Calculated properties

amorphous SiO2 with a surface OH density of 4.1 nm⁻², band of the O-H stretch of hydrogen-bonded OH bonded to Si (the higher in wavenumber of 2 such; one mode per cell) at the reacting site before the step O-H* + SiH3(NiPr2) → O-SiH3* + HNiPr2, slab model with a cell area of 1.5 nm² / rev-vdW-DF2 (remark: not checked against measurements; one small patch, and a learned potential made the glass) / IR intensity per cell with the field normal to the surface 0.0 km/mol
a parallel bilayer of CdI2-type ZnCl2 on H-MoTe2 in AbA CaB stacking, sites lettered from the bottom, anions in capitals, strained to a common lattice / rev-vdW-DF2 (remark: not checked against measurements) / valence band maximum with respect to the top-surface vacuum level -4.950 eV / EC − E_vac,top -3.831 eV
HCOOH adsorbed on CH3-terminated Si(111), with one CH3 on each top Si atom, adsorbed as the whole molecule, 0.87 per square nanometre / r2SCAN+rVV10 / shortest nonbonded H···C distance between adsorbate H and surface C 2.27 Å / largest change in C–O bond distance upon adsorption -0.006 Å / largest change in O–H bond distance upon adsorption 0.005 Å / largest change in C–H bond distance upon adsorption 0.001 Å
fifth intermediate in the aqueous oxidation of the In-P bond of In(OH)2(H2O)-PH2 (a cluster model of InP) by H2O2, 3 further explicit waters, etchant at 1 mol/L, multistep oxidation; at this point: with the bond whole and a new group other than water on the metal after the oxidant has split / ωB97M-V/SMD//B3LYP-D4 / WBI(In–P_leaving) 0.58 / IAO charge on the central In atom 1.44 e / IAO-derived partial atomic charge on the P being displaced 0.77 e
the aqueous cleavage of the Y-O bond of Y(OH)2(H2O)-OSi(OH)3 (a cluster model of a silicate of Y) by HF with H3O⁺, 3 further explicit waters, etchant at 1 mol/L, its parts already together, a path on which the metal first binds the new group / PBE0-D3(BJ)/SMD//B3LYP-D4 (remark: this method missed its lab check; the change with temperature is unreliable; the metal has fewer neighbors than in many solids, so may react far more easily than its film; the metal may hold too few waters; ωB97M-V's barriers on metals are below measured ones; forms with a further bridge, which can be much lower, were left out) / log10(k_Eyring/s⁻¹) per bond at 80 °C with 1 mol/L pre-associated etchant 6.9
deprotonation of aqueous [Fe(C3H4N2)(H2O)5]³⁺ to give [Fe(C3H4N2)(OH)(H2O)4]²⁺ and H⁺, ligand, in any protonation state: pyrazole / PBE0-D3(BJ)/SMD//B3LYP-D4 with 12 explicit outer waters (remark: the same calculation in ωB97M-V/SMD missed its lab check; the method's mean absolute error on like measurements is 2.2 log units) / pK_a at 25 °C 1.0
clean (100)-oriented TiN surface, reaction [C5H7O2]* + Ru(C6H6)(chd) → [C5H7O2]Ru(C6H6)* + chd (Ru(C6H6)(chd) = (benzene)(1,3-cyclohexadiene)ruthenium) at a full inhibitor layer of acetylacetone (enol) (bound by Hacac → C5H7O2* + ½ H2; 3.4 per nm²), supercell area 1.78 nm², p_gas = 10 Pa / transition-state theory on rev-vdW-DF2//r2SCAN+rVV10 (remark: not checked against measurements; from a constrained structure, not a true saddle; its electronic state is in doubt; the final products' energy is unknown; with estimated vibrations) / log10(net TOF / s⁻¹) at 150 °C, without competing reactions -60.9 / log10(net TOF / s⁻¹) at 250 °C, without competing reactions -49.5 / log10(net TOF / s⁻¹) at 350 °C, without competing reactions -41.7
a-InGaZnO (In:Ga:Zn = 2:2:1), O atom (bonded to 3 In and 1 Zn at 2.00 to 2.22 Å), sample 7, generated by quenching, no defect introduced / HSE06 on r2SCAN geometries (remark: such values missed their lab check; a learned potential made the glass) / ¹⁷O quadrupolar coupling constant C_Q -1.95 MHz
Hf(HCl)(NH) adsorbed on the Hf/N-terminated HfN(100) surface / optB88-vdW//rev-vdW-DF2 (remark: the same calculation in rev-vdW-DF2 missed its lab check; the program warned about an electronic state; some starts fell apart, so it may be short-lived) / formation energy referenced to solid Hf and gas-phase HCl, NH3 and H2 -0.29 eV
an isolated pair of neutral Br and Tc atoms, lowest electronic state found / scalar-relativistic r2SCAN / highest occupied orbital eigenvalue εH at 2.2 Å -4.07 eV
amorphous SiOCN network in which 11% of the atoms are hydrogen (simulation cell Si40O40N18C10H14), reaction Si-C + NH3 → Si-NH2 + H-C of one molecule with one Si-C bond, at one 1.89 Å bond picked for a low transition state, with the attacked Si bonded to 2 O, 1 N and 1 C, and the leaving C to 2 H and 2 Si at angles of 101°, 111° and 118° to the bond / rev-vdW-DF2 on r2SCAN+rVV10 geometries (remark: not checked against measurements; the glass is a bond-switching model) / pre-reaction complex (PRC) formation energy from the free gas molecule and the empty glass host -0.11 eV
Cl-passivated Ge(001)-(2×1), reaction SiH4(g) + Cl* → H* + SiH3Cl(g) (exchange with a surface group; the two bonds swap partners) at a surface Sn atom next to Ge, 2.56 nm² simulation cell / ωB97M-V//r2SCAN+rVV10 with a CCSD(T) cluster correction (remark: not checked against measurements) / precursor-state adsorption energy before reaction (negative = bound) -0.23 eV / energy change on going from the separated reactants to the separated products -0.12 eV / reaction energy from separated reactants to adsorbed products, before desorption -0.35 eV / energy required to desorb the gaseous product 0.23 eV
Ga-Zn-O in the amorphous phase (Ga:Zn at. ratio 2:1), Zn atom (bonded to 4 O; 3.93 Å from the defect) at an O vacancy holding one H (charge +1; as H on metal; the missing O was bonded to 3 Ga; nearest metals Ga at 1.8 Å, Ga at 2.0 Å, Ga at 2.3 Å, Zn at 3.2 Å and Ga at 3.3 Å) / r²SCAN (remark: such values missed their lab check; a learned potential made the glass) / nuclear quadrupole coupling constant C_Q of ⁶⁷Zn 38.7 MHz / EFG asymmetry parameter η 0.30
bare InP(001)(2×4) mixed-dimer surface, reaction Sb(CH3)3(g) → Sb(CH3)2* + CH3* (dissociative adsorption; Sb(CH3)2 goes to the In atom and CH3 to the P atom) at the two atoms of one dimer (bare In and bare P), 2.77 nm² simulation cell / HSE06-D3(BJ)//r2SCAN+rVV10 (remark: r2SCAN+rVV10 missed its lab check on barriers) / activation barrier from the adsorbed state 2.62 eV / ETS relative to separated reactants 1.63 eV / backward reaction barrier 3.00 eV
ferroelectric LiTaO3 [R3c], W on Li's site, with the pure elements as reservoirs / HSE (remark: an unsure finite-size correction; a hybrid suits this metal reservoir poorly; not checked against measurements) / defect formation energy with EF halfway between the VBM and CBM 0.09 eV / defect charge state q (EF at midgap) 5 e / ΔEf(q = +5) with the Fermi energy at the VBM -13.63 eV
free-standing (101) slab of polar orthorhombic (Pca21) ZrO2 with 6 cation layers, spontaneous polarization along c, (1×2) supercell, 1 O²⁻/74 Å² shifted from the − face to the + face / r2SCAN+rVV10 (remark: not checked against measurements) / average metal–oxygen bond distance for O bonded to 2 cations at the positively poled surface 2.01 Å / mean QTAIM charge of O with 2 nearest-neighbour cations at the polarisation's positive face -1.24 e / average metal–oxygen bond distance for O bonded to 3 cations at the positively poled surface 2.15 Å / mean QTAIM charge of O with 3 nearest-neighbour cations at the polarisation's positive face -1.32 e